tetragonal Na2MgGeS4 (I-42m, No. 121) by BLYP+D3 → elastic Debye temperature 263.9 K
Ge3SeTe2 (P3m1) by r2SCAN → elastic Debye temperature 222.4 K
monoclinic Rb4CdZnSn2 (C2/m, No. 12) by PBEsol → elastic Debye temperature 127.1 K
monoclinic MoZrW2C4 (P2/m, No. 10) by PBEsol → elastic Debye temperature 618.5 K
monoclinic CsAlS2 (C2/c, No. 15), using the CsAlSe2 cell parameters by HSE06 → elastic Debye temperature 136.3 K
monoclinic InGa3Al4As8 (C2, No. 5) by PET-MAD-S 1.6 (machine-learned potential) → elastic Debye temperature 331.5 K
monoclinic AgCu2Sn4 (C2/m, No. 12) by PBEsol → elastic Debye temperature 195.4 K
cubic MnRuFeAl (F-43m, No. 216) by optPBE-vdW (remark: not the ground state) → elastic Debye temperature 543.0 K
monoclinic PbCuF4 (C2/m, No. 12) by PBEsol → elastic Debye temperature 240.6 K
monoclinic SrMg3SiN4 (Cm, No. 8) by r2SCAN → elastic Debye temperature 668.8 K
L12-ordered CoPt3 by optB88-vdW → elastic Debye temperature 288.6 K
orthorhombic Si5Ge4Sn (Imm2, No. 44) by GFN1-xTB (tight binding) → elastic Debye temperature 350.3 K
orthorhombic MnCr2Co5 (Cmmm, No. 65) by r2SCAN → elastic Debye temperature 665.7 K
orthorhombic Zr2Sn (Pnma, No. 62) by PET-MAD-S 1.6 (machine-learned potential) → elastic Debye temperature 293.4 K
rhombohedral Rb2GeSe2O8 (R-3m, No. 166) by r2SCAN → elastic Debye temperature 312.3 K
tetragonal PbGeSi4N8 (I-4, No. 82) by GFN1-xTB (tight binding) → elastic Debye temperature 571.1 K